hybrid DFT (HSE06) predicts that H_i in a-In-Sn-Zn-O (In:Sn:Zn = 1:1:1) (mean over sites) (remark: a learned potential made the glass; not checked against measurements; some of its traps are shallow in r2SCAN, and may ionise in a larger cell) has an E_rel of OH next to two trapped electrons (charge -1, hydride taken as zero) of -0.55 eV.

DFT (r2SCAN) predicts that vacancy-assisted Sc migration in Mo2C (Pbcn) (on Mo's site, paired with a vacancy of Mo, axes a < c < b) has a q_Bader(Sc) at the transition state of 1.55 e, a μ(Sc) at the transition state of 0 μB, a relaxation volume at the saddle point of 1.1 Å^3 and a nearest scandium-carbon distance at the transition state of 2.18 angstrom.

DD-PBE0 + transition-state theory with r2SCAN prefactors predicts that H_i in a-In-Ga-Zn-O (In:Ga:Zn = 5:1:6) (mean over samples) (remark: a learned potential made the glass; the activation energy is too high, to judge by measurements) has a log10 of the defect diffusion coefficient in cm²/s for charge state +1 at 100 °C of -15.5.

DFT (r2SCAN) gives the Na_Zn–N_O pair in B4 ZnO (charge -1, C3v symmetry, local vibrational mode: the 2nd highest of 2, in a phonon gap) (remark: its lab check passed, but had no case like this) an isotopic shift in harmonic frequency on replacing the defect's ¹⁴N with ¹⁵N of -4.7 cm⁻¹.

B3LYP-D4/C-PCM with no outer waters gives aqueous [Mn(C2HO4)(H2O)4]⁺ (octahedral, sextet, ligand bound by 2 carboxyl O, protonated at carboxyl O; ligand, in any protonation state: oxalate) a minimum Mn–O_carboxyl bond distance of 2.163 angstrom, a longest bonded Mn–O(carboxy) distance of 2.301 angstrom, a distance from Mn to the nearest coordinated water oxygen of 2.194 angstrom and a greatest manganese–oxygen bond length to an aqua ligand of 2.216 angstrom.

optB88-vdW//rev-vdW-DF2 predicts that the reaction Co(tmeda)* → Co(CH3N(CH2)CH2CH2N(CH3)CH3)* + H* on Al/Co-terminated CoAl(110) precovered with 5.5 AlCl per nm² (0.91 nm² cell, tmeda: tetramethylethylenediamine) (remark: the same calculation in rev-vdW-DF2 missed its lab check on clean surfaces' barriers; an adsorbed state may be short-lived) has an ETS − EIS, with the adsorbed reactant as initial state of 1.06 eV and a reverse Ea relative to isolated adsorbed products of 0.84 eV.

HSE06 ΔSCF on r2SCAN geometries gives an In atom (with a share of the trapped electrons; neighbours O at 2.16, 2.18, 2.21, 2.32 and 2.43 Å; nearest metal In at 2.83 Å; 2.75 Å from the defect) at interstitial H (charge -1; as a hydroxyl; nearest metals In at 2.5 Å, In at 2.6 Å, In at 2.8 Å, In at 2.8 Å and In at 3.0 Å) in amorphous In2O3 (remark: not checked against measurements; a learned potential made the glass; it may ionize in a larger cell; metals trap two of the electrons, and in HSE06 such forms are almost never as stable as charge +1; includes a lasting rearrangement of the glass; without the cell's charged background, about 0.2 eV higher per unit of positive charge) an In 3d core-level binding energy shift relative to the In average in the defect-free film of -0.13 eV.

optB88-vdW//rev-vdW-DF2 gives the reaction SiH3N(CH3)2* → SiH2N(CH3)2* + H* on Ni/Si-terminated NiSi(111) precovered with 3.5 N(CH3)2 per nm² (1.16 nm² cell) (remark: the same calculation in rev-vdW-DF2 missed its lab check on clean surfaces' barriers; the barrier may be far too high, as the path may not begin at the reactant's lowest pose; getting through the layer probably has a higher barrier; it binds differently on the clean surface; the clean surface's value is doubtful) a TS energy shift, covered minus clean surface, gas-referenced of 1.34 eV.

rev-vdW-DF2 predicts that the band of the bend of OH bonded to two Zr (the highest in wavenumber of 4 such; 3 modes per cell) at the reacting site before the step O-H* + SiMe3(NMe2) → O-SiMe3* + HNMe2 on hydroxyl-covered monoclinic ZrO2(001) with 7.5 bridged OH groups per nm² (1.1 nm² cell) (remark: such values missed their lab check in r2SCAN+rVV10) has a harmonic freq. (intensity-weighted avg.) of 1013 cm⁻¹.

harmonic transition-state theory on RPBE//rev-vdW-DF2 gives the reaction SiH2I2* → SiH2I* + I* on Ni-terminated δ-Ni2Si(100) (axes b < a < c) precovered with 22.9 Ni per nm² (1.05 nm² cell) (remark: the saddle is mainly another motion than the bond's breaking; further bonds break past the saddle) a log₁₀ of the surface reaction probability per collision from the gas phase at 300 °C of -2.9.

DFT-PBEsol predicts that the band of the N-H stretch of weakly hydrogen-bonded NH bonded to Hf and Si (one mode per cell) at the reacting site after the step N-H* + Hf(NMe2)4 → N-Hf(NMe2)3* + HNMe2 on β-Si3N4(10-10) with 4.5 NH2/nm² and 4.5 NH/nm² (1.3 nm² cell) (remark: not checked against measurements; the product may have lower forms) has an infrared band strength per cell for out-of-plane polarisation of 0.6 km/mol.

transition-state theory on rev-vdW-DF2 on r2SCAN+rVV10 geometries gives one Si atom on free-standing monolayer 1H-MoS2 with two S vacancies, one in each face and as close as they can be (remark: not checked against measurements; bonds of the sheet break open; only between two bound sites, not for getting free; assumes that the spin changes freely; rough, by a factor of ten or more; no tunnelling) a log_10[k(25 °C)/s⁻¹] for crossing the sheet-penetration barrier from the site where it lands of -33.6 and a log_10[k(400 °C)/s⁻¹] for crossing the sheet-penetration barrier from the site where it lands of -7.7.

optB86b-vdW on r2SCAN geometries gives Al migration by the vacancy mechanism in NbB2 (P6/mmm) (on Nb's site, paired with a vacancy of Nb) (remark: not checked against measurements) an Eb(solute–vacancy), with Eb > 0 for attraction of 0.05 eV.

r2SCAN+rVV10 predicts that a free-standing (101) film of 6 cation layers cut from tetragonal (P42/nmc) ZrO2 (indexed on a 3.6 × 3.6 × 5.2 Å cell, with 2 H2O taken up on each face, doped with 1 Al for Zr and 1 interstitial H per 45 Å² cell, dopants in the middle layers) (remark: not checked against measurements; the doped film is only metastable) has a mean effective coordination number (ECoN) of Al of 4.7, an average bond length around aluminum of 1.868 angstrom, a mean Al Bader charge of 2.50 e, a minimum Al–H distance of 2.15 angstrom and an avg. bond-vector change (far from dopants) of 0.12 angstrom.

r2SCAN+rVV10 gives a surface O atom (bonded to Si, and to W of the adsorbate; 0.3 Å below the adsorbate-free surface's top heavy atom) beside the adsorbed product of the step O-WCl4* + NH3 → O-WCl3(NH2)* + HCl (earlier: WCl5 binds at O-H and loses Cl as HCl) on α-cristobalite SiO2(101) surface with 4.9 single silanol groups per nm² (coverage 0.61 per nm²) (remark: the product may have lower forms) a bond distance R(O–Si) of 1.64 angstrom and an O–W(ads) bond length of 1.88 angstrom.

PBEsol on r2SCAN geometries predicts that Ta on Al's site (2.4 Å into the amorphous Al2O3 from the electrode's outer plane; nearest its centre are Ta at 0.0 Å, O at 1.9 Å and O at 1.9 Å) in a stack of TaN(001)–amorphous Al2O3–TaN(001) junction with O added at an areal density of 4.8 nm⁻² (remark: atoms' shifts narrowly missed their lab check; one small model of the interface; the stack has a lower, rebuilt form) has an average initial-state O 1s BE shift due to the defect for 2 atoms 1.9 Å from its center of 0.60 eV, an initial-state O 1s BE with the defect minus that without it, for one atom 2.0 Å from the defect center of 0.40 eV, an initial-state N 1s BE with the defect minus that without it, for one atom 2.2 Å from the defect center of -0.09 eV, an initial-state contribution to the defect-induced O 1s binding-energy shift ΔEB of an individual atom 2.3 Å from the defect center (algebraically 3rd highest of 3 distinct shifts at that distance) of -0.29 eV, a defect-induced ΔEB(O 1s) (initial state, one atom 2.3 Å from the defect center, 2nd highest of 3 distinct values there) of 0.42 eV and a defect-induced initial-state O 1s binding-energy shift for one atom 2.3 Å from the defect center (highest value among 3 site types at that distance) of 0.57 eV.